First-principles data

Task: estimate the r2SCAN+rVV10 result for the (120) surface of MgBe4S5 (I-4).
Answer: E_surf 0.78 J/m2

Task: estimate the r2SCAN result for the (102) surface of CoNiBe2 (P4/mmm) (no spin).
Answer: E_surf 2.95 J/m2

Q: What does an independent-particle absorption spectrum (r2SCAN, shifted to HSE06's gap) give for LiMg11HgAu5Al6O24 (P-1)?
A: The computed optical absorption edge minus bandgap is 0.07 eV, the birefringence at a wavelength of 589 nm is 0.439 and the n(589 nm) is 2.40.

Q: What does r2SCAN give for Ti6NbN7 (R-3, #148)?
A: The formation enthalpy is -1.84 eV/atom.